Calculated properties

r2SCAN gives an isolated sheet of platinum disulfide (parallel bilayer, S-on-S stacking) an electron affinity of 4.78 eV. HSE06 predicts that a sheet of GeBiSbTe4 (remark: doubtful) has an electron affinity of 4.79 eV.